K2Bi2Ta2WO12 (Pc) by HSE06 with spin-orbit coupling → proportion of Rashba-type spin texture at the CB edge calculated with HSE06 50 %, single-axis share of the spin texture at the conduction band minimum in HSE06 100 %, HSE06 overall share of conduction-band-edge spins along a single axis 100 %, valley splitting Δv of the valence band edge at the HSE06 level 0.000 meV, HSE06 lowest direct band gap minus fundamental band gap, both including spin–orbit coupling 0.04 eV